{"formula": "Ca2AgAl7", "sg": "P4mm, tetragonal", "xc": "DFT-HSE06", "formation energy per atom [eV atom⁻¹]": -0.27}
{"formula": "LuRhH6", "sg": "R-3m", "xc": "PET-OMAD-S (machine-learned potential)", "formation energy per atom [eV atom⁻¹]": -0.21}
{"formula": "Pb6HgSTe6", "sg": "R3m", "xc": "LAK", "remark": "doubtful: it includes the strain energy of another functional's geometry", "formation energy per atom [eV atom⁻¹]": -0.39}
{"formula": "ZrTa2NbSi2", "sg": "Cm, monoclinic", "xc": "mBEEF", "remark": "doubtful: it includes the strain energy of another functional's geometry", "formation energy per atom [eV atom⁻¹]": -0.54}
{"formula": "LuAgZn2", "sg": "Fm-3m, cubic", "xc": "DFT-HSE06", "remark": "doubtful: it includes the strain energy of another functional's geometry", "formation energy per atom [eV atom⁻¹]": -0.24}
{"formula": "Y3PdIn2", "sg": "P-3m1, trigonal", "xc": "r2SCAN+SOC", "formation energy per atom [eV atom⁻¹]": -0.67}
{"formula": "KNa4Cl5", "sg": "R-3m, rhombohedral", "xc": "DFT-r2SCAN", "formation energy per atom [eV atom⁻¹]": -2.11}
{"formula": "BaAu2GeSe4", "sg": "I222", "xc": "optB88-vdW", "remark": "doubtful: it includes the strain energy of another functional's geometry", "formation energy per atom [eV atom⁻¹]": -0.68}
{"formula": "KCu4P3", "sg": "R-3m", "xc": "SCAN+rVV10", "formation energy per atom [eV atom⁻¹]": -0.15}
{"formula": "AuAgBr6", "sg": "P312", "xc": "r2SCAN-L", "formation energy per atom [eV atom⁻¹]": -0.25}
{"formula": "Ba2H3Br", "sg": "P-3m1, trigonal", "xc": "r2SCAN+D3(BJ)", "formation energy per atom [eV atom⁻¹]": -1.24}
{"formula": "LaPd4Pt", "sg": "Cmmm, orthorhombic", "xc": "DFT-r2SCAN", "formation energy per atom [eV atom⁻¹]": -0.67}